Calculated properties

| Compound | Symmetry | Case | Theory | Remark | Result |
|---|---|---|---|---|---|
| intermetallic ZrAu2 | I4/mmm, No. 139 | (1 1 0) facet, film thickness 7.5 Å | r2SCAN | - | mean NN distance 2.897 Å; slab thickness between the outermost nuclei 5.042 Å; shortest interatomic contact 2.878 Å |
| PdNi3 | P4/mmm | (110) surface, 7.3 Å film | PBEsol | - | mean NN distance 2.411 Å; slab thickness between the outermost nuclei 5.764 Å; shortest interatomic contact 2.348 Å |
| Mg3La4Y | P4/mmm | (110) surface, 5.4 Å film | r2SCAN | - | mean NN distance 3.338 Å; slab thickness between the outermost nuclei 3.734 Å; shortest interatomic contact 3.276 Å |
| intermetallic WPt2 | - | (010)-cut slab, ~8 Å thick, outermost Pt replaced by Ir | PBEsol | - | mean NN distance 2.649 Å; height difference Δz between the highest and lowest atoms 5.760 Å; nearest-neighbor distance between a substituted site and the rest of the film 2.635 Å |
| MnPt7Ge2 | I4/mmm | (100) surface, 5.9 Å film | r2SCAN | - | mean NN distance 2.536 Å; slab thickness between the outermost nuclei 4.330 Å; shortest interatomic contact 2.447 Å |
| molybdenum palladium germanide MoPd2Ge3 | Pmc21, No. 26 | (0 1 0) facet, film thickness 9.3 Å | r2SCAN | - | mean NN distance 2.504 Å; slab thickness between the outermost nuclei 8.132 Å; shortest interatomic contact 2.475 Å |
| rubidium yttrium thallium sulfide RbY2TlS4 | P-6m2, No. 187 | (11-20) facet, film thickness 6.0 Å | HSE06 | - | mean NN distance 2.739 Å; slab thickness between the outermost nuclei 5.547 Å; shortest interatomic contact 2.569 Å |
| cesium palladium sulfide Cs2Pd3S4 | Fmmm, No. 69 | (1 1 0) facet, film thickness 10.8 Å | r2SCAN | - | mean NN distance 2.573 Å; shortest interatomic contact 2.283 Å |
| intermetallic Ti3NbRu4 | P4/mmm, No. 123 | (1 1 0) facet, film thickness 4.3 Å | r2SCAN | - | mean NN distance 2.517 Å; slab thickness between the outermost nuclei 2.220 Å; shortest interatomic contact 2.491 Å |
| intermetallic Ti3WCo2 | P4/mmm, No. 123 | (1 1 0) facet, film thickness 8.6 Å | r2SCAN | - | mean NN distance 2.495 Å; slab thickness between the outermost nuclei 6.571 Å; shortest interatomic contact 2.368 Å |
| Zn3In | - | (001) film, about 8 Å thick, with Al for the outermost In | PBEsol | - | mean NN distance 2.563 Å; height difference Δz between the highest and lowest atoms 6.841 Å; nearest-neighbor distance between a substituted site and the rest of the film 2.680 Å |
| Au4Al | P213 | (001) surface, 10.4 Å film | r2SCAN | - | mean NN distance 2.551 Å; slab thickness between the outermost nuclei 8.929 Å; shortest interatomic contact 2.429 Å |
| rhombohedral chromium(III) chloride | - | atomically thin sheet, 1 layer thick | rev-vdW-DF2 | - | mean NN distance 2.342 Å; height difference Δz between the highest and lowest atoms 2.669 Å; a 5.951 Å |
| ordered NaCl0.8Br0.2 | C2/m, No. 12 | (1 1 0) facet, film thickness 7.6 Å | HSE06 | - | mean NN distance 2.644 Å; slab thickness between the outermost nuclei 6.952 Å; shortest interatomic contact 2.551 Å |
| barium gallium germanide BaGa2Ge2 | P-3m1, No. 164 | (10-11) facet, film thickness 10.0 Å | r2SCAN | - | mean NN distance 2.654 Å; slab thickness between the outermost nuclei 7.573 Å; shortest interatomic contact 2.415 Å |
| intermetallic MgLaCuGa2 | I-4m2, No. 119 | (1 0 0) facet, film thickness 4.3 Å | r2SCAN | - | mean NN distance 2.593 Å; slab thickness between the outermost nuclei 3.761 Å; shortest interatomic contact 2.404 Å |
| lead sesquioxide | P21/c, No. 14 | (0 0 1) facet, film thickness 7.2 Å | r2SCAN | - | mean NN distance 2.123 Å; slab thickness between the outermost nuclei 6.297 Å; shortest interatomic contact 2.011 Å |
| intermetallic CaPdAuGa2 | P4/nmm, No. 129 | (1 0 0) facet, film thickness 4.2 Å | r2SCAN | - | mean NN distance 2.590 Å; slab thickness between the outermost nuclei 2.775 Å; shortest interatomic contact 2.475 Å |
| barium yttrium osmium oxide Ba2YOsO6 | Fm-3m, No. 225 | (1 1 0) facet, film thickness 8.8 Å | r2SCAN | not the ground state | mean NN distance 2.137 Å; slab thickness between the outermost nuclei 8.396 Å; shortest interatomic contact 1.832 Å |
| intermetallic AuSnBi | F-43m, No. 216 | (1 1 0) facet, film thickness 7.2 Å | r2SCAN | - | mean NN distance 2.857 Å; slab thickness between the outermost nuclei 5.001 Å; shortest interatomic contact 2.767 Å |
| cobalt germanide Co2Ge3 | C2/c, No. 15 | (0 1 0) facet, film thickness 4.9 Å | r2SCAN | - | mean NN distance 2.237 Å; slab thickness between the outermost nuclei 3.238 Å; shortest interatomic contact 2.217 Å |
| BaSr8Ca4 | I4/m | (100) surface, 14.8 Å film | r2SCAN | - | mean NN distance 4.069 Å; slab thickness between the outermost nuclei 14.34 Å; shortest interatomic contact 3.958 Å |
| InSbTe4 | C2/m, No. 12 | (0 1 0) facet, film thickness 6.5 Å | PBEsol | - | mean NN distance 2.854 Å; slab thickness between the outermost nuclei 4.668 Å; shortest interatomic contact 2.754 Å |
| intermetallic Rh2Pd3 | - | (0001)-cut slab, ~11 Å slab cut parallel to {111} of the cubic parent structure, with Ru occupying the outermost Rh sites | PBEsol | - | mean NN distance 2.656 Å; height difference Δz between the highest and lowest atoms 8.805 Å; nearest-neighbor distance between a substituted site and the rest of the film 2.641 Å |
| Ta4SnC2P | P-6m2 | (11-20) surface, 4.9 Å film | r2SCAN | - | mean NN distance 2.246 Å; slab thickness between the outermost nuclei 3.900 Å; shortest interatomic contact 2.044 Å |
| intermetallic ScTiNi | Pnma, No. 62 | (0 0 1) facet, film thickness 11.0 Å | r2SCAN | - | mean NN distance 2.393 Å; slab thickness between the outermost nuclei 9.947 Å; shortest interatomic contact 2.284 Å |
| YBr3 | R-3 | sheet, 2 layers | r2SCAN+D3(BJ) | - | mean NN distance 2.797 Å; height difference Δz between the highest and lowest atoms 9.589 Å; average spacing between neighboring layers 6.397 Å |
| VCo3Ni3 | P63/m | (0001) surface, 10.0 Å film | r2SCAN | doubtful | mean NN distance 2.422 Å; slab thickness between the outermost nuclei 8.019 Å; shortest interatomic contact 2.385 Å |
| HfTiNbSn | - | (110) film, about 12 Å thick, with Pb for the outermost Sn | PBEsol | - | mean NN distance 2.801 Å; height difference Δz between the highest and lowest atoms 10.81 Å; nearest-neighbor distance between a substituted site and the rest of the film 2.987 Å |
| ordered Sn0.4Ge0.6S0.4Se0.6 | Cm, No. 8 | (0 1 0) facet, film thickness 7.9 Å | PBEsol | - | mean NN distance 2.554 Å; slab thickness between the outermost nuclei 6.304 Å; shortest interatomic contact 2.427 Å |
| Zr2NbPd | P4/mmm | (110) surface, 4.7 Å film | r2SCAN | - | mean NN distance 2.715 Å; slab thickness between the outermost nuclei 2.585 Å; shortest interatomic contact 2.714 Å |
| HfZrAg | I4mm | (110) surface, 11.3 Å film | r2SCAN | - | mean NN distance 2.918 Å; slab thickness between the outermost nuclei 9.044 Å; shortest interatomic contact 2.862 Å |